DFT results

## TaMn3Li2O8 (No. 12)
PBE results
calculated band-gap energy: 0.00 eV

## CrVNd2O6 (No. 123), 8 GPa
r2SCAN results
calculated band-gap energy: 0.00 eV